We ran transition-state theory on rev-vdW-DF2//r2SCAN+rVV10 on the reaction [C5H13O2Si]* + Hf(NEtMe)4 → NEtMe* + [C5H13O2Si]Hf(NEtMe)3* (Hf(NEtMe)4 = tetrakis(ethylmethylamido)hafnium) at a full inhibitor layer of trimethoxy(propyl)silane (bound by Si(nPr)(OMe)3 + H* → SiC5H13O2* + CH4O; 2.5 per nm²) on amorphous HfO2 with 6.7 OH per nm² (1.19 nm² cell, gas at 10 Pa) (remark: not checked against measurements; from a constrained structure, not a true saddle; one patch of a glass that a learned potential made; the final products' energy is unknown; with estimated vibrations) and found that its log10(r_net / s⁻¹) per site at 150 °C, competing reactions neglected is -33.3, its log10(r_net / s⁻¹) per site at 250 °C, competing reactions neglected is -28.3 and its log10(r_net / s⁻¹) per site at 350 °C, competing reactions neglected is -24.9. When the TiSi2 (111) surface in Fddd (outer planes as cut: Si/Si/Si/Ti at depths of 0.0/0.3/1.2/1.5 Å, axes: 4.8 × 8.3 × 8.5 Å) is calculated with RPBE//rev-vdW-DF2 (remark: not checked against measurements), the surface energy γ (at mid-range chemical potentials) is 1.72 J m⁻². When slip by [001] on (110) in NiAl in Pm-3m (under 2% compressive biaxial strain in the plane) is calculated with PBEsol on r2SCAN geometries (remark: not checked against measurements), the unstable stacking fault energy γ_usf with in-plane relaxation also allowed is 757 mJ/m². When a surface Zr atom (bonded to 6 O, and to O of the adsorbate; 1.5 Å below the adsorbate-free surface's top heavy atom) beside the adsorbed product of the step (O)2Zr(C5H5)(NMe2)* + H2O → (O)2Zr(C5H5)(OH)* + HNMe2 (earlier: ZrCp(NMe2)3 binds at O-H and loses NMe2 as HNMe2, then the grafted group loses NMe2 as HNMe2 to another O-H) on hydroxylated monoclinic ZrO2(-111), with 4.5 bridging OH per nm² (coverage 0.75 per nm²) is calculated with r2SCAN ΔSCF on r2SCAN+rVV10 geometries (remark: its lab check passed, but had no case like this; its calibration, in a metal, may not carry over; the product may have lower forms; less sure for a transition metal in a compound), the Zr 3d5/2 core ionization energy (relative to the vacuum level of the surface with no adsorbate, calibrated using one experimental peak) is 186.15 eV. We ran LAK on r2SCAN geometries on a Ga atom (bonded to 4 O at 1.83 to 1.96 Å) in a-InGaZnO4 at a low density of 5.53 g/cm³ (non-defective cell, melt-quench realization 8) (remark: such values missed their lab check; a learned potential made the glass) and found that its ⁷¹Ga NMR quadrupolar coupling parameter C_Q is 22.3 MHz. We ran r²SCAN on an O atom (bonded to 1 Ga and 3 Zn; 3.40 Å from the defect) at interstitial H (charge +1; as a hydroxyl; nearest metals Zn at 2.4 Å, Zn at 2.4 Å, Zn at 2.6 Å, Zn at 2.8 Å and Zn at 2.8 Å) in amorphous Ga-Zn oxide (Ga:Zn = 1:5) (remark: not checked against measurements; a learned potential made the glass; includes a lasting rearrangement of the glass; without the cell's charged background, about 0.2 eV higher per unit of positive charge; with the core hole its sign may differ) and found that its initial-state O 1s core-level binding energy shift relative to the O average in the defect-free film is 0.71 eV and its O 1s BE shift (initial state only, same atom, defective minus pristine) is 0.34 eV. We ran HSE06 on As in an interstitial position in rutile MgF2 (remark: a lower state may be missing; an unsure finite-size correction; the carriers may be the host's own; a charge may not be stable; the host's gap may be too narrow; this method missed its lab check) and found that its (5+/3+) defect level above the top of the valence band is 0.92 eV and its (5+/3+) defect level below the bottom of the conduction band is 8.54 eV. We ran DD-r2SCAN on a W atom occupying a Ge lattice site in rutile GeO2 in P4_2/mnm (ground-state configuration in each charge state) (remark: not checked against measurements) and found that its defect relaxation volume in charge state +2 at EF = E_VBM is 6.9 Å^3, its relaxation volume in charge state +2 with the Fermi level at the conduction band minimum is 23.6 Å^3, its strain derivative of the defect formation energy, dE_f/dε, for biaxial tension in the (001) plane, q = +2, EF at the VBM is -145 meV/% and its ∂E_form/∂ε for [100] uniaxial loading with free lateral relaxation, tensile strain positive, charge +2, Fermi energy at the VBM is -38 meV/%. We ran LAK ΔSCF on r2SCAN geometries on an O atom (of a hydroxyl; neighbours Ga at 2.09 Å (which has 5 O), In at 2.22 Å (6 O), Ga at 2.30 Å (5 O); H at 0.978 Å; 0.98 Å from the defect) at interstitial H (charge -1; as a hydroxyl; nearest metals Ga at 2.5 Å, In at 2.6 Å, Ga at 2.6 Å, In at 2.8 Å and Ga at 2.9 Å) in In-Ga-O in the amorphous phase (In:Ga at. ratio 1:2) (remark: a learned potential made the glass; metals trap two of the electrons, and in HSE06 such forms are almost never as stable as charge +1; includes a lasting rearrangement of the glass; without the cell's charged background, about 0.2 eV higher per unit of positive charge) and found that its O 1s core-level binding energy shift relative to the O average in the defect-free film is 0.93 eV. When interstitial H atom at an intrinsic stacking fault (ISF) on (111) in ZnSe in F-43m (q = +1) is calculated with HSE06 on r2SCAN geometries (remark: not checked against measurements), the minimum segregation energy over sites in the planar fault, for the side of the polar fault on which the defect has the lower energy, negative if bound to the fault is -0.058 eV. When a Zr atom occupying a Ga lattice site in GaSb-I (using elemental reference phases for the atomic chemical potentials) is calculated with rev-vdW-DF2 with HSE06 band edges (remark: an unsure finite-size correction; not checked against measurements), the defect formation energy E^f for a mid-gap Fermi level is 1.05 eV and the most stable charge state with the Fermi level at midgap is 1 e. We ran r2SCAN ΔSCF on r2SCAN+rVV10 geometries on a Si atom (in H2ISi; bonded to 2 H and I, and to Ge of the surface) of reacted SiH2I2 (split into H2ISi (on Ge) and I (on Ge)) on clean Ge(100)-p(2×2) surface with asymmetric dimers (areal coverage of 0.78 per square nanometer) (remark: not checked against measurements; other products may be lower) and found that its initial-state Si 2p3/2 binding-energy shift vs. Si bound to 2 H and 2 I in SiH2I2(g) is -0.27 eV. When a C interstitial adjacent to O in an interstitial position in 4H-SiC (4H polytype, charge -1, spin 1/2, about Cs symmetry, nucleus: O with 1 C at 1.42 Å and 3 Si at 1.93 to 1.94 Å, part of the defect, 2.22 Å from the atom with the most spin) is calculated with HSE06, the ¹⁷O A-tensor eigenvalue of smallest magnitude is -0.02 MHz, the ¹⁷O HFC principal value Aii (second largest in magnitude) is 2.45 MHz, the ¹⁷O HFC principal value Aii (greatest in magnitude) is 3.40 MHz and the core spin-polarisation contribution to A_iso(¹⁷O) is 0.35 MHz. We ran r2SCAN+rVV10//rev-vdW-DF2 on the reaction CO* → C* + O* on Ru(10-11) (remark: not checked against measurements) and found that its reaction energy for separately adsorbed reactants and products is -0.95 eV. When the aqueous conversion of [Si(C3H5O3)(OH)3] (tetrahedral, singlet, ligand bound by 1 alcohol O, protonated at carboxyl O) to [Si(C3H4O3)(OH)2] (tetrahedral, singlet, ligand bound by 1 alcohol O and 1 carboxyl O) (balanced by liquid water; ligand, in any protonation state: L-lactate) is calculated with LC-ωPBE-D3(BJ)/SMD//B3LYP-D4 with no outer waters (remark: not checked against measurements), the standard free energy change ΔG° at 25 °C is 2.1 kJ mol⁻¹. When the loss of one F atom from adsorbed MoF6 to the Mo(110) surface, leaving MoF5* and F*, at a NH precoverage of 10.7 per nm² (1.12 nm² surface supercell) is calculated with RPBE//rev-vdW-DF2 (remark: DFT didn't follow the whole path; the clean surface's value is doubtful; it binds differently on the clean surface), the ΔETS relative to the clean surface (gas-phase reference for both) is 1.39 eV. When wurtzite AlN with Gd on 8.33% of the cation sites ((0001) film at +1% biaxial strain, one quasi-random Al44Gd4N48 cell) is calculated with PBEsol (remark: not checked against measurements), the longitudinal sound velocity v33^D is 9.13 km/s. When the ionizing collision of an electron with a free TaHF molecule producing TaH + F⁺ + 2e is calculated with B2GP-PLYP-D3(BJ)//ωB97X-D3(BJ) (remark: not checked against measurements; includes a large, rough spin-orbit shift; a ground state's spin is unsure), the thermodynamic threshold (T = 0 K) is 23.71 eV. When interstitial N in zinc-blende GaAs in F-43m (charge -1, no free-carrier scattering, 1e20 defects/cm³) is calculated with PBEsol (partly with r2SCAN force constants) + T-matrix and Boltzmann transport (remark: the same calculation in r2SCAN missed its lab check on dopants that give free carriers; the defect's scattering is probably a little low; from a small supercell, whose images affect the defect strongly; rough, as it relaxed to another structure than r2SCAN's; that move may be an artifact of one k-point; rough, as its distortion may be an artifact of one k-point), the mean phonon-defect scattering rate τ⁻¹ at a frequency of 0.5 THz is 0.19 ns⁻¹, the mean phonon-defect scattering rate τ⁻¹ at a frequency of 1 THz is 7.9 ns⁻¹, the mean phonon-defect scattering rate τ⁻¹ at a frequency of 1.5 THz is 110 ns⁻¹, the mean phonon-defect scattering rate τ⁻¹ at a frequency of 2 THz is 68 ns⁻¹, the mean phonon-defect scattering rate τ⁻¹ at a frequency of 3 THz is 56 ns⁻¹ and the mean phonon-defect scattering rate τ⁻¹ at a frequency of 4 THz is 42 ns⁻¹. We ran RPBE-D3//r2SCAN+rVV10 on ZrCp(NMe2)3 adsorbed on α-cristobalite SiO2(101) with 4.9 single silanols per nm² (coverage 0.61 per nm², reacted: ZrC11H24N3 (with H from the surface, on O)) (remark: the same calculation in r2SCAN+rVV10 missed its lab check; other products may be lower) and found that its reactive adsorption energy relative to the gas-phase molecule (negative = exothermic) is -2.05 eV. We ran r²SCAN on an O atom (bonded to 3 In; 3.35 Å from the defect) at an O vacancy (charge 0; the missing O was bonded to 3 In and 1 Zn; nearest metals In at 1.7 Å, In at 2.1 Å, Zn at 2.3 Å, In at 2.4 Å and Zn at 3.3 Å) in amorphous In-Ga-Zn-O (In:Ga:Zn = 4:1:1) (remark: not checked against measurements; a learned potential made the glass; it may ionize in a larger cell; with the core hole its sign may differ) and found that its initial-state O 1s core-level binding energy shift relative to the O average in the defect-free film is -0.49 eV and its O 1s BE shift (initial state only, same atom, defective minus pristine) is -0.13 eV. We ran r2SCAN+rVV10//rev-vdW-DF2 on the reaction CCCH2CH(O)O* → CCCH2CHO* + O* on W(110) (remark: the same calculation in rev-vdW-DF2 missed its lab check) and found that its ETS − EIS, with the adsorbed reactant as initial state is 0.59 eV. When a Ga atom (bonded to 4 O at 1.77 to 1.90 Å) in amorphous In-Ga-Zn-O (In:Ga:Zn = 1:2:1) (non-defective cell, melt-quench realization 4) is calculated with r²SCAN (remark: such values missed their lab check; a learned potential made the glass), the ⁷¹Ga NMR quadrupolar coupling parameter C_Q is 24.4 MHz and the quadrupole asymmetry parameter η is 0.67. We ran ωB97M-V/SMD//B3LYP-D4 with 12 explicit outer waters on the aqueous equilibrium [RuO(OH)4] + HF ⇌ [RuO2F(OH)(H2O)] + H2O (remark: not checked against measurements, and ωB97M-V/SMD's mean absolute error on binding constants is 1.8 log units; a structure keeps a stray imaginary mode) and found that its base-10 logarithm of the equilibrium constant at 25 °C is -0.1 and its ΔrG⦵(25 °C) is 0.5 kJ mol⁻¹.